First-principles data

* F-43m YNiBi(100) on P-4m2 HgCdTe2(001) [zincblende (100)]: r2SCAN+rVV10 with HSE06 band edges E_v(YNiBi) - E_v(HgCdTe2) 0.770 eV, E_c(YNiBi) - E_c(HgCdTe2) 0.557 eV
* I4/mmm TiAl3(001) on Pnma InSbS3(001), fit 2: r2SCAN+rVV10 (remark: this method failed a lab check: work of separation) work of separation (WoS) 1.93 J/m^2
* Zn (0001)–La2SiO5 (−101) interface: r2SCAN+rVV10 (remark: this method failed a lab check: a work of adhesion's change between two substrates) interfacial cleavage energy 0.650 J/m^2, metal–substrate work of adhesion W_a (not exceeding 2σ_metal) 0.651 J/m^2, Young's contact angle 82.7 degrees
* Imma Zn2SnO4 (010) [spinel (110)]/Pm-3m CsPbF3 (110) interface: r2SCAN+rVV10 work of separation (WoS) 1.21 J/m^2, shortest interatomic distance across the interface 1.98 Å, interfacial dipole energy 0.401 eV
* Pm-3m ZrIr3 (110)/Im-3m W (110) interface: r2SCAN+rVV10 work of separation (WoS) 5.90 J/m^2, shortest interatomic distance across the interface 2.52 Å, contact potential V_c -0.218 eV
* Cmcm YSi (111)/R-3c LaCuO3 (11-20) interface: r2SCAN+rVV10 work of separation (WoS) 4.46 J/m^2, shortest interatomic distance across the interface 1.68 Å, contact potential V_c -2.31 eV
* Im-3m Mo (110)/Pnma SrGd2O4 (100) interface: r2SCAN+rVV10 shortest interatomic distance across the interface 1.97 Å, interfacial dipole energy 2.62 eV
* Fm-3m Au (110)/P-3m1 La2O3 (01-11) interface, coincidence cell 4: r2SCAN+rVV10 shortest interatomic distance across the interface 2.23 Å, interfacial dipole energy 1.57 eV
* I4/mcm CuAl2 (110)/P6_3/mmc BN (0001) interface: r2SCAN+rVV10 shortest interatomic distance across the interface 3.07 Å, interfacial dipole energy 0.915 eV
* I4/mmm TaNi2(112) on Fm-3m CaTe(100): r2SCAN+rVV10 with HSE06 band edges (remark: this method failed a lab check: a barrier's change between two metals on one substrate) Schottky barrier height for electrons 0.636 eV, Schottky barrier height for holes 1.39 eV
* R-3m NaYS2 (0001)/I4_1/amd LuVO4 (100) interface: r2SCAN+rVV10 work of separation (WoS) 0.333 J/m^2, shortest interatomic distance across the interface 2.34 Å, interfacial dipole energy -1.09 eV
* Pm-3m CoGa(111) on P42/nmc ZrO2(100): r2SCAN+rVV10 with HSE06 band edges (remark: this method failed a lab check: a barrier's change between two metals on one substrate) Schottky barrier height for electrons 1.88 eV, Schottky barrier height for holes 3.81 eV
* Pnnm OsSb2 (101) on P4_2/mnm SnO2 (100), coincidence cell 2: r2SCAN+rVV10 with HSE06 band edges E_v(OsSb2) - E_v(SnO2) 3.33 eV, E_c(OsSb2) - E_c(SnO2) 1.36 eV
* I-4 Hg2GeSe4 (001) on Fd-3m Co3O4 (100): r2SCAN+rVV10 with HSE06 band edges E_v(Hg2GeSe4) - E_v(Co3O4) 0.655 eV, E_c(Hg2GeSe4) - E_c(Co3O4) -1.42 eV
* Fm-3m Al (110)/Fm-3m K2Pt (110) interface, coincidence cell 3: r2SCAN+rVV10 shortest interatomic distance across the interface 2.41 Å, interfacial dipole energy 2.05 eV
* P4_2/mnm MnO2 (101)/I4_1/a SrAu2O4 (110) interface: r2SCAN+rVV10 work of separation (WoS) 2.12 J/m^2, shortest interatomic distance across the interface 1.85 Å, interfacial dipole energy 1.37 eV
* TiAl (101)–CaF2 (110) interface: r2SCAN+rVV10 with HSE06 band edges Schottky barrier height for electrons 2.76 eV
* P6_3/mmc Zr (10-10)/Pnma YCrO3 (110) interface: r2SCAN+rVV10 (remark: this method failed a lab check: work of separation) work of separation (WoS) 3.38 J/m^2
* I4/mmm NbGa3 (101)/P6_3/mmc NbSe2 (0001) interface: r2SCAN+rVV10 work of separation (WoS) 1.31 J/m^2, shortest interatomic distance across the interface 2.37 Å, contact potential V_c -1.20 eV
* Ti2NbB4 (Imm2, orthorhombic): DFT (r2SCAN) area of the smallest interface cell matching the ZnO(0001) substrate to within 2% 27 Å², epitaxial strain on ZnO(0001) (best simple match) 1.2 %
* Cmce Bi2TeO6 (110) on Pnma BaI2 (001): r2SCAN+rVV10 with HSE06 band edges E_v(Bi2TeO6) - E_v(BaI2) -1.26 eV, E_c(Bi2TeO6) - E_c(BaI2) -2.19 eV
* P-4m2 InGaP2 (112) [zincblende (110)] on Pnma LaInO3 (100): r2SCAN+rVV10 with HSE06 band edges E_v(InGaP2) - E_v(LaInO3) 2.46 eV, E_c(InGaP2) - E_c(LaInO3) -0.106 eV
* Ge/GaAs0.375P0.625 on GaAs(110): HSE06+SOC E_v(Ge) - E_v(GaAs0.375P0.625) 0.757 eV, calculated band gap E_g of Ge 0.711 eV, calculated band gap E_g of GaAs0.375P0.625 1.69 eV
* InAs (100)/NiGa interface: r2SCAN with HSE06 band edges (remark: this method failed a lab check: a barrier's change between two contacts on one III–V crystal; this method failed a lab check: a barrier's change between two nitrides or other such compounds on Si or Ge) Schottky barrier height for electrons -0.122 eV, Schottky barrier height for holes 0.372 eV